C12H12Cl3FN4O3S (P1) by r²SCAN + spin-orbit coupling => valence spin splitting 1 meV, conduction spin splitting 0.00 meV
monoclinic ZnInBrCl2 (P21/m) by r²SCAN + spin-orbit coupling => valence spin splitting 0.00 meV, valence spin splitting coefficient α 0.00 eV Å, conduction spin splitting 0.00 meV, conduction spin splitting coefficient α 0.00 eV Å
Fr4ZnAs2 (R-3m) by r²SCAN + spin-orbit coupling => valence spin splitting 0.00 meV, valence spin splitting coefficient α 0.00 eV Å, conduction spin splitting 0.00 meV, conduction spin splitting coefficient α 0.00 eV Å
monoclinic CsOsC3O3Cl3 (P21/c) by r²SCAN + spin-orbit coupling => valence spin splitting 0.00 meV, valence spin splitting coefficient α 0.00 eV Å, conduction spin splitting 0.00 meV, conduction spin splitting coefficient α 0.00 eV Å
triclinic C7H9NO2 (P-1) by r²SCAN + spin-orbit coupling => valence spin splitting 0.00 meV, valence spin splitting coefficient α 0.00 eV Å, conduction spin splitting 0.00 meV, conduction spin splitting coefficient α 0.00 eV Å
NaScV2O7 (C2) by r²SCAN + spin-orbit coupling => valence spin splitting 0.00 meV, conduction spin splitting 12 meV
tetragonal BaAg2Br4 (I-42d) by r²SCAN + spin-orbit coupling => valence spin splitting 0.00 meV, conduction spin splitting 0.00 meV
triclinic C10H12O8 (P-1) by r²SCAN + spin-orbit coupling => valence spin splitting 0.00 meV, valence spin splitting coefficient α 0.00 eV Å, conduction spin splitting 0.00 meV, conduction spin splitting coefficient α 0.00 eV Å
BaGaAlSe4 (P4/nbm) by r²SCAN + spin-orbit coupling => valence spin splitting 0.00 meV, valence spin splitting coefficient α 0.00 eV Å, conduction spin splitting 0.00 meV, conduction spin splitting coefficient α 0.00 eV Å
Ba2HfSe4 (P21/m) by r²SCAN + spin-orbit coupling => valence spin splitting 0.00 meV, valence spin splitting coefficient α 0.00 eV Å, conduction spin splitting 0.00 meV, conduction spin splitting coefficient α 0.00 eV Å
monoclinic C12H13Br2OP (Cc) by r²SCAN + spin-orbit coupling => valence spin splitting 29 meV, valence spin splitting coefficient α 0.16 eV Å, conduction spin splitting 5 meV
trigonal CsRbSeF6 (P3m1) by r²SCAN + spin-orbit coupling => valence spin splitting 0.00 meV, conduction spin splitting 0.00 meV